MoFe2Pt3 (P4/mmm), (110) surface, 5.7 Å film
functional: DFT-LDA
workfunction: 5.0 eV

LaNiGeN (No. 129), (1 0 0) face, 5.7 Å film
functional: HSE06 hybrid DFT
workfunction: 2.9 eV